{"compound": "W3MoS6Te2", "space_group": "P3m1", "system": "neutral V_Te defect (next to 3 W), 36-site supercell", "method": "PBEsol", "computed gap between filled and empty levels [eV]": 0.000}
{"compound": "ordered CrS1.5Se0.5", "space_group": "P3m1", "system": "neutral Se_Cr defect (next to 3 S and 3 Se), 24-site supercell", "method": "rVV10", "remark": "doubtful", "computed gap between filled and empty levels [eV]": 0.000}
{"compound": "stannite-type Cu2ZnGeTe4", "system": "Sn_Ge defect, substituted fraction x = 1/4", "method": "BEEF-vdW", "computed gap between filled and empty levels [eV]": 0.000}
{"compound": "ZrPdSi", "space_group": "Pnma", "system": "Cd_Pd defect, substituted fraction x = 1/8", "method": "r2SCAN+rVV10", "computed gap between filled and empty levels [eV]": 0.000}
{"compound": "CsMnO6At", "space_group": "P312", "system": "neutral Li_i defect, 27-site supercell", "method": "HSEsol", "computed gap between filled and empty levels [eV]": 0.000, "net spin moment of the cell [μB]": 8, "largest spin moment on one atom [μB]": 2.862}
{"compound": "K2CdSn", "space_group": "Cmcm", "system": "neutral V_Sn defect, 32-site supercell", "method": "HSE06", "remark": "doubtful: the moment doesn't fit the electron count, so bands are partly filled on this k-mesh", "computed gap between filled and empty levels [eV]": 0.000, "net spin moment of the cell [μB]": 0.996, "largest spin moment on one atom [μB]": 0.046}
{"compound": "CaV2O5", "space_group": "Pmmn", "system": "W_V defect, substituted fraction x = 1/8", "method": "PBEsol", "computed gap between filled and empty levels [eV]": 0.000}
{"compound": "In4P2AsSb", "space_group": "Pmm2", "system": "Ge_P defect (site 3 of 3), substituted fraction x = 1/8", "method": "HSE06", "computed gap between filled and empty levels [eV]": 0.000}
{"compound": "In6As5Sb", "space_group": "P-4m2", "system": "Zn_In defect (site 3 of 3), Zn doping level: 8.33%", "method": "r2SCAN+D3(BJ)", "computed gap between filled and empty levels [eV]": 0.000}
{"compound": "Ga7As6Sb", "space_group": "I-4m2", "system": "neutral V_As defect (site 3 of 3), 28-site supercell", "method": "AM05", "computed gap between filled and empty levels [eV]": 0.000}
{"compound": "zinc-blende BeS", "space_group": "F-43m", "system": "Ir substituting for Be, 1 in 27", "method": "r2SCAN", "computed gap between filled and empty levels [eV]": 0.727}
{"compound": "NaTl3Br4", "space_group": "Cmmm", "system": "neutral V_Tl defect (site 1 of 2), 32-site supercell", "method": "HSE06", "computed gap between filled and empty levels [eV]": 0.000}